First-principles data

We ran RPBE on the (112) Ca3Pd4As4 surface (#47) (remark: on (112), next to As, Ca and Pd) and found that its final-state energy EFS for O2 dissociation (adjacent fragments, RPBE) is -3.94 eV.

When the (116) Ca2Pt7AlAs3 surface (#119) is calculated with RPBE (remark: on (116), next to As and Ca), the final-state energy EFS for O2 dissociation (adjacent fragments, RPBE) is -3.13 eV.

When the (110) half-Heusler MgCuBi surface is calculated with RPBE (remark: on (110), next to Bi, Cu and Mg), the final-state energy EFS for O2 dissociation (adjacent fragments, RPBE) is -4.60 eV.

When the (11-3) LaPd3Sb2 surface (#12) is calculated with RPBE (remark: on (11−3), next to La, Pd and Sb), the final-state energy EFS for O2 dissociation (adjacent fragments, RPBE) is -3.66 eV.